Calculated properties

ordered GaSb0.25As0.75 (P6_3mc); evGW@r2SCAN; theoretical band gap 1.05 eV [experimental value: GaSb0.25As0.75 (alloy, F-43m): band gap = 1.08 eV (film, 300 K, photoemission)]
Nb5WC3N3 (P3m1); PBEsol; volume 10.8 Å³/atom
ordered Si0.75Ge0.25O2 (Immm); HSE06; theoretical band gap 6.08 eV
FeNi7B4 (Cmm2); r²SCAN; volume 8.6 Å³/atom
Lu2ScAuO6 (P-1), at the lattice parameters of Lu2ScCuO6; r²SCAN; median energy of the optical transitions 8.178 eV
Pd2Si3 (P6_3/mmc); PBEsol; lowest optical phonon at the zone centre (negative if imaginary) 16.77 cm⁻¹
Hf3SnO8 (Cmmm); evGW0@r2SCAN; theoretical smallest direct gap 3.766 eV
TeO3 (Ama2); LMBJ (remark: doubtful); hole mass (harmonic mean over directions) 3.284 m_e